DFT results

Nb(CF₃)Cl₄ → Nb(CF₃)Cl₃ + Cl (gas phase); r2SCAN-D4//ωB97X-D3(BJ) (remark: not checked against measurements); energy required to break the bond at T = 0 K 3.33 eV
α-cristobalite SiO₂(101) surface with 4.9 single silanol groups per nm², band of the Si-O stretch of OH bonded to Si (mixed with the motion of the slab's own bonds; bend of OH bonded to Hf and Si; 6 modes per cell) at the reacting site after the step O-H* + Hf(OiPr)4 → O-Hf(OiPr)3* + iPrOH, cell area 1.6 nm²; r2SCAN+rVV10 (remark: the product may have lower forms); average bond length for the stretching mode 1.619 Å; Cartesian spring constant between the bonded atoms along the internuclear axis 27.8 eV/Å²; weight of the assigned motion in the band 49 %
α-aluminum oxide, substitutional Ca impurity at the Al site neighboring Cu at an interstitial site, charge +2, spin 1, about C1 symmetry, nucleus: Cu with 6 O at 1.87 to 1.92 Å and 1 Al at 2.27 Å, part of the defect and with the most spin; PBEsol on HSE06 geometries (remark: transition-metal guests' couplings missed their lab check; the orbital term is left out, and may be large); anisotropic part (A∥ − A_iso)/2 of the ⁶³Cu hyperfine interaction -8.48 MHz
reaction Hf(N(CH3)2)(NH3)(Cp)* → Hf(N(CH3)2)(NH2)(Cp)* + H* on Hf/N-terminated HfN(100); harmonic transition-state theory on r2SCAN+rVV10//rev-vdW-DF2 (remark: the same calculation in rev-vdW-DF2 missed its lab check on barriers; the barrier may be too low, as DFT didn't follow the whole path); log10 of the rate constant of the forward reaction in s⁻¹ at 200 °C 9.3; log10 of the rate constant of the forward reaction in s⁻¹ at 300 °C 10.0; log10 of the rate constant of the forward reaction in s⁻¹ at 400 °C 10.4; log10 of the reverse reaction rate per site in s⁻¹ at unit coverages and 300 °C -9.0
amorphous In2O3, In atom (neighbours O at 2.09, 2.19, 2.21, 2.22 and 2.29 Å; H at 1.87 Å; nearest metal In at 3.02 Å; 1.87 Å from the defect) at an O vacancy with one H 2.6 Å away (charge -1; as H on metal; the missing O was bonded to 4 In; the metals nearest to the vacant site are In at 1.8 Å, In at 2.1 Å, In at 2.3 Å, In at 3.0 Å and In at 3.9 Å); LAK on r2SCAN geometries (remark: such values missed their lab check, which had only other elements; a learned potential made the glass; it may ionize in a larger cell; metals trap two of the electrons, and in HSE06 such forms are almost never as stable as charge +1); indium-115 quadrupolar coupling C_Q 231 MHz; quadrupolar asymmetry 0.14
H-decorated V_Si near the SiO₂/polar-face 4H-SiC interface, 0.7 Å from the SiO₂/4H-SiC(0001) Si-face interface (interface 1), on the 4H-SiC side; r²SCAN (remark: one site in one model; the defect moves or rebonds away from this site; includes a wider rearrangement of the stack; a broken-symmetry spin state; not checked against measurements); energy change on passivation with the atomic chemical potential set by H₂ molecules and the Fermi level at the center of the 4H-SiC bandgap (negative if energy is released) -0.86 eV
amorphous In-Ga oxide (In:Ga = 1:2), Ga atom (with a share of the trapped electrons; neighbours O at 1.85, 1.93 and 2.02 Å; nearest metal Ga at 2.47 Å; 1.75 Å from the defect) at an O vacancy holding one H (charge -1; as H on metal; the missing O was bonded to 2 Ga; nearest metals Ga at 1.4 Å, Ga at 1.7 Å, Ga at 2.6 Å, In at 2.9 Å and In at 3.5 Å); HSE06 ΔSCF on r2SCAN geometries (remark: not checked against measurements; a learned potential made the glass; metals trap two of the electrons, and in HSE06 such forms are almost never as stable as charge +1; without the cell's charged background, about 0.2 eV higher per unit of positive charge); Ga 2p BE shift vs. mean Ga BE of the defect-free film -0.55 eV
the gas-phase dissociation CuF(hfac)⁺ → CuF⁺ + hfac, hfac: hexafluoroacetylacetonato; ωB97M-V//ωB97X-D3(BJ) (remark: not checked against measurements; a ground state's spin is unsure); ΔE_diss(0 K) 3.45 eV
amorphous indium antimony oxide (In:Sb = 5:1 in atomic ratio) with interstitial hydrogen, site-averaged; HSE06 (relaxed in HSE06) + transition-state theory with r2SCAN prefactors (remark: a learned potential made the glass; not checked against measurements); lg(k/s⁻¹) of the lowest-barrier H⁺ hop to a different O at 100 °C, charge state +1 4.7; lg(k/s⁻¹) of the lowest-barrier H⁺ hop to a different O at 250 °C, charge state +1 7.1; lg(k/s⁻¹) of the lowest-barrier H⁺ hop to a different O at 400 °C, charge state +1 8.4
amorphous In-Ga-Zn oxide (In:Ga:Zn = 3:2:1), O atom (bonded to 3 In and 1 Zn; 3.34 Å from the defect) at an O vacancy holding one H (charge -1; as H on metal; the missing O was bonded to 1 In, 1 Ga and 2 Zn; nearest metals Ga at 1.8 Å, Zn at 2.1 Å, In at 2.4 Å, Zn at 2.7 Å and Ga at 3.2 Å); r²SCAN (remark: not checked against measurements; a learned potential made the glass; it may ionize in a larger cell; metals trap two of the electrons, and in HSE06 such forms are almost never as stable as charge +1; without the cell's charged background, about 0.2 eV higher per unit of positive charge; with the core hole its sign may differ); initial-state chemical shift of the O 1s binding energy from its mean in the defect-free film 0.10 eV; O 1s BE shift (initial state only, same atom, defective minus pristine) 0.38 eV
ZnEt2 adsorbed on GaN(0001), with three F for every four top Ga atoms, coverage 0.95 per nm², intact; r2SCAN+rVV10 (remark: the slab has an unscreened polarization field; at best metastable, as a reacted form is lower in r2SCAN+rVV10; a bond of the surface opens); shortest adsorbate–surface Zn–Ga distance 2.54 Å; shortest adsorbate–surface C–Ga distance 2.18 Å; largest-magnitude change in Zn-C bond length on adsorption (signed) 0.125 Å; largest-magnitude change in C-C bond length on adsorption (signed) 0.033 Å; largest-magnitude change in C-H bond length on adsorption (signed) 0.023 Å
a bilayer of boron phosphide on MoSSe (Se-Mo-S from the bottom) in AbA Bc stacking, sites lettered from the bottom, anions in capitals, strained to a common lattice; optB86b-vdW (remark: not checked against measurements; sensitive to the choice of valence shells); interlayer distance between facing atomic planes 3.267 Å
chlorinated monoclinic HfO2(-111), with 2.3 terminal Cl and 6.9 bridging Cl per nm², O atom (bonded to H and C, and to Hf of the surface; donating an H bond to Cl) of intact adsorbed MeOH, coverage 0.76 per nm²; HSE06 ΔSCF on r2SCAN+rVV10 geometries (remark: its lab check passed, but had no case like this); O 1s core ionization energy (relative to the vacuum level of the surface with no adsorbate, calibrated using one experimental peak) 538.95 eV; O 1s chemical shift referenced to the substrate's own O 1s line 1.91 eV
wurtzite AlN(0001) slab between two NiAl(110) contacts held at equal potential, 8 cation planes thick, CsCl-type NiAl strained to fit the film, abrupt single-domain model, polarized from bottom to top, with one N moved from the film's outermost layer into the electrode at the bottom interface, one per 42 Å², neutral cell, planes counted from the interface that the polarization points away from; r2SCAN+rVV10 (remark: not checked against measurements; the electrode is strained by up to 6.0%; an electrode reconstructed); average atoms-in-molecules (AIM) charge per cation in cation layer 7 2.39 e; average atoms-in-molecules (AIM) charge per cation in cation layer 8 2.28 e
gas-phase ion-pair formation e⁻ + Zr(OMe)4(NCMe) → Zr(OMe)4⁻ + MeCN⁺ + e⁻, NCMe: acetonitrile; r2SCAN-D4//ωB97X-D3(BJ) (remark: not checked against measurements); thermodynamic energy threshold E_thr at 0 K 12.34 eV
initially clean anatase TiO₂(001) after substitution of 3.1 O atoms per nm², each by 2 Br, removal of one surface atom as TiBr4(g), 1.28 nm² surface cell; HSE06//r2SCAN+rVV10 (remark: not checked against measurements; a rebuilt layer, which a real surface needn't reach; an upper bound; the starting surface has a lower form); E_rem, lowest value among the sites found, any ligands sourced from the surface 2.02 eV